Calculated properties

Q: What does r²SCAN give for rhombohedral TlMoP₃O₁₂ (R3̄, no. 148)?
A: The ΔEf is -2.0 eV/atom.

Q: What does GGA-PBEsol give for trigonal Zr₅In₂C₃H₂ (P3m1, no. 156)?
A: The ΔEf is -0.8 eV/atom.

Task: estimate the r²SCAN result for NaYOs3Si3 (P4/nmm).
Answer: ΔEf -0.5 eV/atom

Task: estimate the r²SCAN result for tetragonal ThMg₄N₄ (I4/m, no. 87).
Answer: ΔEf -1.1 eV/atom

Q: What does r²SCAN give for triclinic GaMgF₅ (P1̄, no. 2)?
A: The ΔEf is -3.3 eV/atom.

Q: What does HSE give for trigonal AlLaLi₂O₄ (P3₁21, no. 152)?
A: The ΔEf is -2.8 eV/atom.

Task: estimate the r²SCAN result for triclinic V₆CN (P1̄, no. 2).
Answer: ΔEf -0.6 eV/atom

Q: What does r²SCAN give for orthorhombic TaTi₂N₃ (Immm, no. 71)?
A: The ΔEf is -1.7 eV/atom.

Q: What does r²SCAN give for monoclinic Hf₁₂Cs₂N₁₅ (C2/m, no. 12)?
A: The ΔEf is -1.7 eV/atom.

Q: What does r²SCAN give for NaNb3N4 (P63/mmc)?
A: The ΔEf is -1.1 eV/atom.

Q: What does r²SCAN give for Fe2Pt (P4/mmm)?
A: The ΔEf is -0.2 eV/atom.

Task: estimate the r²SCAN result for hexagonal Ru₂Mo₂N (P6₃/mmc, no. 194).
Answer: ΔEf -0.3 eV/atom

Q: What does r2SCAN+rVV10 give for triclinic Ga₃MgLiSiTe₂Se₆ (P1, no. 1)?
A: The ΔEf is -0.8 eV/atom.

Q: What does r2SCAN+U give for monoclinic Mn₃Dy₂Sb₃O₁₄ (C2/m, no. 12)?
A: The ΔEf is -2.4 eV/atom.

Task: estimate the GGA-PBEsol result for hexagonal Sc₆GeS₅ (P6₃22, no. 182).
Answer: ΔEf -1.8 eV/atom

Task: estimate the r²SCAN result for GaAl2As3 (Cc).
Answer: ΔEf -0.6 eV/atom

Task: estimate the r²SCAN result for monoclinic Nb₇LiO₁₂ (P2₁/c, no. 14).
Answer: ΔEf -2.6 eV/atom

Q: What does r²SCAN give for rhombohedral Rh₂Ge₃Te₃ (R3̄, no. 148)?
A: The ΔEf is -0.4 eV/atom.

Q: What does r2SCAN+rVV10 give for trigonal SnAlNaP₂ (P3m1, no. 156)?
A: The ΔEf is -0.5 eV/atom.

Task: estimate the r²SCAN result for tetragonal TcSmGe (P4/nmm, no. 129).
Answer: ΔEf -0.5 eV/atom

Task: estimate the r2SCAN+rVV10 result for monoclinic Mg₁₀Sb₂Te₇ (C2, no. 5).
Answer: ΔEf -0.9 eV/atom

Task: estimate the r²SCAN result for orthorhombic CoB (Pnma, no. 62).
Answer: ΔEf -0.3 eV/atom

Task: estimate the r²SCAN result for Pt3In5 (C2/m).
Answer: ΔEf -0.6 eV/atom

Q: What does r2SCAN+rVV10 give for rhombohedral ScNa₃Cl₆ (R3̄, no. 148)?
A: The ΔEf is -2.3 eV/atom.